r2SCAN+rVV10 predicts that the Al2O3(100) (C2/m)/C(100) (Fd-3m) interface has a shortest film–substrate distance of 1.48 angstrom. r2SCAN+rVV10 predicts that P63/mmc Ru(0001) on Pnnm InS(010) has a shortest film–substrate distance of 2.31 angstrom and a dipole potential step across the interface of -0.11 eV. r2SCAN+rVV10 predicts that the Nb3B4(001) (Immm)/InP(110) (F-43m) interface has a shortest film–substrate distance of 2.03 angstrom and a dipole potential step across the interface of -0.92 eV. r2SCAN+rVV10 predicts that the TiIr3(111) (Pm-3m)/AlF3(0001) (R-3c) interface has a shortest film–substrate distance of 2.00 angstrom and a dipole potential step across the interface of -2.55 eV. r2SCAN+rVV10 predicts that the LuIr2(100) (Fd-3m)/4H SiC(11-20) interface has a shortest film–substrate distance of 2.15 angstrom and a dipole potential step across the interface of -1.45 eV. r2SCAN+rVV10 gives the TiRe(110) (Pm-3m)/MnTiO3(10-14) (R-3) interface a shortest film–substrate distance of 2.05 angstrom and a dipole potential step across the interface of 0.70 eV. r2SCAN+rVV10 predicts that the NiSi2(110) (Fm-3m)/Y2SiO5(20-1) (C2/c) interface has a shortest film–substrate distance of 1.67 angstrom and a dipole potential step across the interface of 1.52 eV. r2SCAN+rVV10 predicts that Im-3m W(110) on I4mm Pb2ZrTiO6(110) [perovskite (100)] has a shortest film–substrate distance of 2.00 angstrom and a dipole potential step across the interface of 1.64 eV. r2SCAN+rVV10 predicts that Im-3m Fe(100) on Pmc21 InGaN2(100) [wurtzite (11-20)] has a shortest film–substrate distance of 1.92 angstrom and a dipole potential step across the interface of -0.98 eV. r2SCAN+rVV10 gives the TiO(20-1) (C2/m)/BaTiO3(100) (Amm2) interface a shortest film–substrate distance of 1.97 angstrom and a dipole potential step across the interface of -1.39 eV. r2SCAN+rVV10 gives the TbTe(100) (Fm-3m)/6H SiC(10-10) interface a shortest film–substrate distance of 2.35 angstrom. r2SCAN+rVV10 predicts that the YRh2(110) (Fd-3m)/LuNiSb(110) (F-43m) interface has a shortest film–substrate distance of 2.31 angstrom and a dipole potential step across the interface of 0.30 eV. r2SCAN+rVV10 gives P-6m2 NbN(10-10) on Pn-3m SiC2N4(100) a shortest film–substrate distance of 1.76 angstrom and a dipole potential step across the interface of -1.72 eV. r2SCAN+rVV10 gives P63/mmc Cr2AlC(0001) on P63/mmc BN(0001) a shortest film–substrate distance of 2.10 angstrom and a dipole potential step across the interface of 1.40 eV. r2SCAN+rVV10 gives the Ni2B(110) (I4/mcm)/Ge(111) (Fd-3m) interface a shortest film–substrate distance of 2.41 angstrom. r2SCAN+rVV10 predicts that the FeSn(10-10) (P6/mmm)/TiO2(101) (P4_2/mnm) interface has a shortest film–substrate distance of 1.96 angstrom and a dipole potential step across the interface of -0.19 eV. r2SCAN+rVV10 predicts that the Ti2AlN(0001) (P6_3/mmc)/BeO(10-10) (P6_3mc) interface has a shortest film–substrate distance of 2.13 angstrom and a dipole potential step across the interface of 1.54 eV. r2SCAN+rVV10 gives the CuAu3(110) (Pm-3m)/KNO3(11-20) (R3m) interface a shortest film–substrate distance of 2.04 angstrom and a dipole potential step across the interface of 1.26 eV. r2SCAN+rVV10 predicts that the RuAl(110) (Pm-3m)/BaAgSb(11-20) (P6_3/mmc) interface has a shortest film–substrate distance of 2.59 angstrom and a dipole potential step across the interface of 1.48 eV. r2SCAN+rVV10 gives the CuAl2(211) (I4/mcm)/CdTe(110) (F-43m) interface a shortest film–substrate distance of 2.54 angstrom and a dipole potential step across the interface of 0.04 eV. r2SCAN+rVV10 gives Fm-3m VH2(111) on I4122 CdAs2(100) a shortest film–substrate distance of 2.10 angstrom and a dipole potential step across the interface of -0.11 eV. r2SCAN+rVV10 predicts that the ZrNi3(10-10) (P6_3/mmc)/Si2N2O(010) (Cmc2_1) interface has a shortest film–substrate distance of 1.90 angstrom and a dipole potential step across the interface of -1.22 eV. r2SCAN+rVV10 gives the CoSn2(110) (I4/mcm)/InSe(0001) (R3m) interface a shortest film–substrate distance of 3.38 angstrom and a dipole potential step across the interface of 0.00 eV. r2SCAN+rVV10 predicts that P4/mmm CoPt(001) on I4/m Ba2CaWO6(110) has a shortest film–substrate distance of 1.95 angstrom and a dipole potential step across the interface of 1.57 eV. r2SCAN+rVV10 predicts that Fm-3m Co2FeAl(100) on Cmc21 SrBi2Ta2O9(100) has a shortest film–substrate distance of 1.78 angstrom and a dipole potential step across the interface of -1.99 eV. r2SCAN+rVV10 predicts that the LaRh(010) (Cmcm)/Al2O3(0001) (R-3c) interface has a shortest film–substrate distance of 2.47 angstrom and a dipole potential step across the interface of -0.04 eV. r2SCAN+rVV10 gives Pm-3m ScRh3(111) on P-3m1 SnS2(0001) a shortest film–substrate distance of 2.24 angstrom and a dipole potential step across the interface of -1.15 eV. r2SCAN+rVV10 gives the Al2O3(0001) (R-3c)/SiC2N4(111) (Pn-3m) interface a shortest film–substrate distance of 1.63 angstrom. r2SCAN+rVV10 predicts that the PtSn2(110) (Fm-3m)/GdGaO3(001) (Pnma) interface has a shortest film–substrate distance of 2.16 angstrom and a dipole potential step across the interface of 0.58 eV. r2SCAN+rVV10 predicts that the PtIn2(111) (Fm-3m)/WO3(001) (P4/nmm) interface has a shortest film–substrate distance of 2.09 angstrom and a dipole potential step across the interface of -2.28 eV. r2SCAN+rVV10 gives Pnma Pd3B(001) on P21/c La2Si2O7(011) a shortest film–substrate distance of 1.39 angstrom and a dipole potential step across the interface of 2.59 eV. r2SCAN+rVV10 gives the Ni3Se2(01-12) (R32)/Gd2Ti2O7(110) (Fd-3m) interface a shortest film–substrate distance of 1.94 angstrom and a dipole potential step across the interface of 0.80 eV.